DFT results

Calculations on Zr$_{2}$TiIn$_{2}$ [C2/m] with r2SCAN yield an electron occupation of the 4d subshell per zirconium atom of 3.1, a centroid of the occupied Zr 4d PDOS (E$_{F}$ = 0) of -1.37 eV, an electron occupation of the 3d subshell per titanium atom of 2.8, a centroid of the occupied Ti 3d PDOS (E$_{F}$ = 0) of -1.20 eV, an electron occupation of the 5s subshell per indium atom of 1.1 and a centroid of the occupied In 5s PDOS (E$_{F}$ = 0) of -5.91 eV.

With r2SCAN, we obtain for Y$_{2}$ScSi$_{2}$ [Immm] an electron occupation of the 4d subshell per yttrium atom of 2.1, a centroid of the occupied Y 4d PDOS (E$_{F}$ = 0) of -1.95 eV, an electron occupation of the 3d subshell per scandium atom of 1.8, a centroid of the occupied Sc 3d PDOS (E$_{F}$ = 0) of -1.77 eV, an electron occupation of the 3p subshell per silicon atom of 3.2 and a centroid of the occupied Si 3p PDOS (E$_{F}$ = 0) of -2.68 eV.

With r2SCAN+U, we obtain for Pb(VO)$_{2}$(PO$_{4}$)$_{2}$ [P2$_{1}$/c] an electron occupation of the 3p subshell per phosphorus atom of 1.0, a barycentre of the filled part of the P 3p band referenced to the valence band edge E$_{v}$ of -6.55 eV, an electron occupation of the 2p subshell per oxygen atom of 4.9 and a barycentre of the filled part of the O 2p band referenced to the valence band edge E$_{v}$ of -4.13 eV.

Calculations on La$_{4}$CoSnSb [Cmcm] with r2SCAN yield an electron occupation of the 5d subshell per lanthanum atom of 2.1, a centroid of the occupied La 5d PDOS (E$_{F}$ = 0) of -1.98 eV, an electron occupation of the 4f subshell per lanthanum atom of 0.2, a centroid of the occupied La 4f PDOS (E$_{F}$ = 0) of -1.46 eV, an electron occupation of the 3d subshell per cobalt atom of 7.9 and a centroid of the occupied Co 3d PDOS (E$_{F}$ = 0) of -2.16 eV.

With r2SCAN+rVV10, we obtain for C$_{14}$H$_{12}$Fe$_{2}$N$_{2}$O$_{6}$ [P2$_{1}$/c] an electron occupation of the 2p subshell per nitrogen atom of 3.4, a barycentre of the filled part of the N 2p band referenced to the valence band edge E$_{v}$ of -5.62 eV, an electron occupation of the 1s subshell per hydrogen atom of 0.7, a barycentre of the filled part of the H 1s band referenced to the valence band edge E$_{v}$ of -5.48 eV, an electron occupation of the 3d subshell per iron atom of 6.8 and a barycentre of the filled part of the Fe 3d band referenced to the valence band edge E$_{v}$ of -1.60 eV.

With r2SCAN, we obtain for Ba$_{2}$PtO$_{4}$ [I4$_{1}$/acd] an electron occupation of the 5p subshell per barium atom of 5.9, a barycentre of the filled part of the Ba 5p band referenced to the valence band edge E$_{v}$ of -11.54 eV, an electron occupation of the 5d subshell per platinum atom of 7.7, a barycentre of the filled part of the Pt 5d band referenced to the valence band edge E$_{v}$ of -4.07 eV, an electron occupation of the 2p subshell per oxygen atom of 5.2 and a barycentre of the filled part of the O 2p band referenced to the valence band edge E$_{v}$ of -2.93 eV.

Calculations on Ba2YbRuO6 [Fm-3m] with r2SCAN yield an electron occupation of the 4d subshell per ruthenium atom of 5.5, a barycentre of the filled part of the Ru 4d band referenced to the valence band edge E$_{v}$ of -4.21 eV, an electron occupation of the 2p subshell per oxygen atom of 5.0 and a barycentre of the filled part of the O 2p band referenced to the valence band edge E$_{v}$ of -2.63 eV.

Calculations on LiBaMnO$_{3}$ [Cmcm] with r2SCAN+U yield an electron occupation of the 5p subshell per barium atom of 5.9, a barycentre of the filled part of the Ba 5p band referenced to the valence band edge E$_{v}$ of -11.63 eV, an electron occupation of the 3d subshell per manganese atom of 5.0, a barycentre of the filled part of the Mn 3d band referenced to the valence band edge E$_{v}$ of -3.48 eV, an electron occupation of the 2p subshell per oxygen atom of 5.2 and a barycentre of the filled part of the O 2p band referenced to the valence band edge E$_{v}$ of -2.72 eV.

Calculations on SrNiRhAs$_{2}$ [I$\bar{4}$m2] with r2SCAN yield an electron occupation of the 4p subshell per arsenic atom of 3.9 and a centroid of the occupied As 4p PDOS (E$_{F}$ = 0) of -4.06 eV.

With r2SCAN+rVV10, we obtain for Tl$_{3}$InU$_{2}$Se$_{6}$ [C2/m] an electron occupation of the 6d subshell per uranium atom of 2.2, an electron occupation of the 5f subshell per uranium atom of 3.0, a centroid of the occupied U 5f PDOS (E$_{F}$ = 0) of -0.69 eV, an electron occupation of the 4p subshell per selenium atom of 4.4 and a centroid of the occupied Se 4p PDOS (E$_{F}$ = 0) of -3.28 eV.

Calculations on La$_{5}$InSn$_{2}$ [I4/mcm] with r2SCAN yield an electron occupation of the 5d subshell per lanthanum atom of 2.1, a centroid of the occupied La 5d PDOS (E$_{F}$ = 0) of -1.47 eV, an electron occupation of the 4f subshell per lanthanum atom of 0.1, a centroid of the occupied La 4f PDOS (E$_{F}$ = 0) of -1.06 eV, an electron occupation of the 5s subshell per indium atom of 1.1 and a centroid of the occupied In 5s PDOS (E$_{F}$ = 0) of -5.27 eV.

Calculations on Zr$_{3}$Fe$_{2}$Pd$_{2}$As$_{4}$ [Pm] with r2SCAN yield an electron occupation of the 4d subshell per zirconium atom of 3.1, a centroid of the occupied Zr 4d PDOS (E$_{F}$ = 0) of -2.89 eV, an electron occupation of the 3d subshell per iron atom of 6.8, a centroid of the occupied Fe 3d PDOS (E$_{F}$ = 0) of -2.72 eV, an electron occupation of the 4d subshell per palladium atom of 9.2 and a centroid of the occupied Pd 4d PDOS (E$_{F}$ = 0) of -3.61 eV.

With r2SCAN, we obtain for LaSeF [P-6m2] an electron occupation of the 2p subshell per fluorine atom of 5.4 and a barycentre of the filled part of the F 2p band referenced to the valence band edge E$_{v}$ of -5.37 eV.

Calculations on Tl3In2GaI6 [C2/m] with r2SCAN+rVV10 yield an electron occupation of the 6s subshell per thallium atom of 2.0, a barycentre of the filled part of the Tl 6s band referenced to the valence band edge E$_{v}$ of -4.82 eV, an electron occupation of the 6p subshell per thallium atom of 1.0, an electron occupation of the 5s subshell per indium atom of 1.9, a barycentre of the filled part of the In 5s band referenced to the valence band edge E$_{v}$ of -3.02 eV and an electron occupation of the 5p subshell per indium atom of 1.0.

With r2SCAN, we obtain for LaPO$_{4}$ (lanthanum orthophosphate) [I4$_{1}$/a] an electron occupation of the 2p subshell per oxygen atom of 4.9 and a barycentre of the filled part of the O 2p band referenced to the valence band edge E$_{v}$ of -2.53 eV.

Calculations on In5Ge [Cmmm] with r2SCAN yield an electron occupation of the 4p subshell per germanium atom of 2.5 and a centroid of the occupied Ge 4p PDOS (E$_{F}$ = 0) of -2.92 eV.

Calculations on Yb$_{2}$Pd$_{2}$In [P4/mbm] with r2SCAN yield an electron occupation of the 5d subshell per ytterbium atom of 1.7, a centroid of the occupied Yb 5d PDOS (E$_{F}$ = 0) of -2.79 eV, an electron occupation of the 4f subshell per ytterbium atom of 13.7, a centroid of the occupied Yb 4f PDOS (E$_{F}$ = 0) of -0.28 eV, an electron occupation of the 4d subshell per palladium atom of 9.3 and a centroid of the occupied Pd 4d PDOS (E$_{F}$ = 0) of -3.20 eV.

With r2SCAN, we obtain for Zr$_{2}$TeSe$_{2}$ [C2/c] an electron occupation of the 4d subshell per zirconium atom of 3.0, a centroid of the occupied Zr 4d PDOS (E$_{F}$ = 0) of -3.29 eV, an electron occupation of the 5s subshell per tellurium atom of 1.7, a centroid of the occupied Te 5s PDOS (E$_{F}$ = 0) of -11.88 eV, an electron occupation of the 5p subshell per tellurium atom of 4.4 and a centroid of the occupied Te 5p PDOS (E$_{F}$ = 0) of -3.39 eV.

With r2SCAN+rVV10, we obtain for ZrTiS6 [Pm] an electron occupation of the 4d subshell per zirconium atom of 2.8, an electron occupation of the 3d subshell per titanium atom of 2.7, a barycentre of the filled part of the Ti 3d band referenced to the valence band edge E$_{v}$ of -2.43 eV, an electron occupation of the 3p subshell per sulfur atom of 4.4 and a barycentre of the filled part of the S 3p band referenced to the valence band edge E$_{v}$ of -3.08 eV.

Calculations on Y$_{7}$Pt$_{2}$Bi$_{2}$ [Imm2] with r2SCAN yield an electron occupation of the 6p subshell per bismuth atom of 3.9 and a centroid of the occupied Bi 6p PDOS (E$_{F}$ = 0) of -2.58 eV.

With r2SCAN+rVV10, we obtain for HgIrBr6 [C2/m] an electron occupation of the 5d subshell per mercury atom of 10, a centroid of the occupied Hg 5d PDOS (E$_{F}$ = 0) of -6.32 eV, an electron occupation of the 5d subshell per iridium atom of 7.4, a centroid of the occupied Ir 5d PDOS (E$_{F}$ = 0) of -2.98 eV, an electron occupation of the 4p subshell per bromine atom of 5.3 and a centroid of the occupied Br 4p PDOS (E$_{F}$ = 0) of -2.44 eV.

With r2SCAN, we obtain for Zn$_{2}$SnTa$_{2}$O$_{8}$ [C2/c] an electron occupation of the 3d subshell per zinc atom of 9.9, a barycentre of the filled part of the Zn 3d band referenced to the valence band edge E$_{v}$ of -5.78 eV, an electron occupation of the 5s subshell per tin atom of 1.8, a barycentre of the filled part of the Sn 5s band referenced to the valence band edge E$_{v}$ of -3.60 eV, an electron occupation of the 5p subshell per tin atom of 0.9 and a barycentre of the filled part of the Sn 5p band referenced to the valence band edge E$_{v}$ of -4.53 eV.

Calculations on C$_{6}$H$_{15}$NO$_{8}$ [P2$_{1}$] with r2SCAN+rVV10 yield an electron occupation of the 2p subshell per carbon atom of 2.4, a barycentre of the filled part of the C 2p band referenced to the valence band edge E$_{v}$ of -5.24 eV, an electron occupation of the 1s subshell per hydrogen atom of 0.5, a barycentre of the filled part of the H 1s band referenced to the valence band edge E$_{v}$ of -5.83 eV, an electron occupation of the 2p subshell per oxygen atom of 4.8 and a barycentre of the filled part of the O 2p band referenced to the valence band edge E$_{v}$ of -3.35 eV.

With r2SCAN+rVV10, we obtain for LiYCdCl$_{6}$ [P$\bar{3}$1c] an electron occupation of the 4d subshell per yttrium atom of 1.6, an electron occupation of the 4d subshell per cadmium atom of 10, a barycentre of the filled part of the Cd 4d band referenced to the valence band edge E$_{v}$ of -6.45 eV, an electron occupation of the 3p subshell per chlorine atom of 5.6 and a barycentre of the filled part of the Cl 3p band referenced to the valence band edge E$_{v}$ of -1.33 eV.